{"compound": "AuGe2S2", "space_group": "C2/m", "method": "r²SCAN+rVV10", "mean interband ε2 from 800 to 2500 nm": 8.2}
{"compound": "Ag₃BiSe₃", "space_group": "R3̄", "method": "HSE", "calculated least direct gap [eV]": 1.57, "calculated band gap with spin-orbit coupling [eV]": 1.03, "calculated least direct gap with spin-orbit coupling [eV]": 1.15}
{"compound": "CaNi2Sb2", "space_group": "P4/nmm", "method": "r²SCAN", "volume [Å³/atom]": 19.7}
{"compound": "Na₃LiZn₂H₈", "space_group": "P3̄m1", "method": "r²SCAN", "quadrupole coupling size (Zn) [MHz]": 12.2, "highest NQR line (Zn) [MHz]": 3.66}
{"compound": "Sr₂RhPd₃Bi₄", "space_group": "P4̄m2", "method": "r²SCAN+rVV10", "plasma frequency [eV]": 4.09, "rms Fermi velocity [×10⁵ m/s]": 5.37, "resistivity times mean free path [×10⁻¹⁶ Ω m²]": 17.0, "lowest plasma frequency [eV]": 1.64, "highest plasma frequency [eV]": 4.87, "resistivity times mean free path along best axis [×10⁻¹⁶ Ω m²]": 12.0}
{"compound": "Zr₆PdAl", "space_group": "I4/mmm", "method": "r²SCAN", "colour CIELAB (L*)": 82, "colour CIELAB (a*)": -1, "colour CIELAB (b*)": 8, "colour CIELAB (C*)": 8}
{"compound": "Ba5Pt2Au5", "space_group": "C2/m", "method": "r²SCAN", "formation energy [eV/atom]": -0.80}
{"compound": "MnPdIrO₆", "space_group": "P3̄1c", "method": "r²SCAN+U", "field gradient Vzz (Mn) [×10²¹ V/m²]": 0.92, "field gradient's asymmetry (Mn)": 0.00, "quadrupole coupling size (Mn) [MHz]": 7.32, "highest NQR line (Mn) [MHz]": 2.20, "field gradient Vzz (O) [×10²¹ V/m²]": -10.6, "field gradient's asymmetry (O)": 0.36}